Computed values

Al(iPr)3 adsorbed on α-cristobalite SiO2(101) with 4.9 single silanols per nm², molecular adsorption, coverage 0.61 nm⁻² by HSE06-D3//r²SCAN+rVV10 (remark: the same calculation in r2SCAN+rVV10 missed its lab check) => adsorption energy, defined as E(adsorbate/surface) − E(surface) − E(free adsorbate) -1.47 eV
SiH2(NHtBu)2 adsorbed on Si(100)-(2×1), with one Cl on each dimer atom, molecular adsorption, coverage 0.42 nm⁻² by rev-vdW-DF2//r²SCAN+rVV10 (remark: not checked against measurements) => adsorption energy, defined as E(adsorbate/surface) − E(surface) − E(free adsorbate) -0.45 eV
HNMe2 adsorbed on hydroxylated monoclinic HfO2(-111), with 2.3 terminal OH, 2.3 bridging OH and 2.3 H2O per nm², coverage 0.76 per nm², intact by rev-vdW-DF2//r²SCAN+rVV10 (remark: not checked against measurements) => adsorption energy, defined as E(adsorbate/surface) − E(surface) − E(free adsorbate) -1.09 eV